Computed values

According to RPBE//rev-vdW-DF2, *H2O → *OH + *H on CO*-precovered Mo(321), 9.0 CO* nm⁻² (surface cell area 1.11 nm²) (remark: the layer has a lower arrangement that the search missed; the layer rearranges into a higher form than its reference, and a lower one may exist; the search may have missed a lower arrangement of the layer) has a difference in gas-referenced transition-state energy between the covered and clean surfaces (covered − clean) of 0.48 eV. At the RPBE//rev-vdW-DF2 level, Ru(CO)4* → Ru(CO)3* + CO* on Ru(0001) precovered with 9.8 H atoms/nm² (surface cell area 1.02 nm²) (remark: the clean surface's value is doubtful) shows a difference in gas-referenced transition-state energy between the covered and clean surfaces (covered − clean) of 0.55 eV.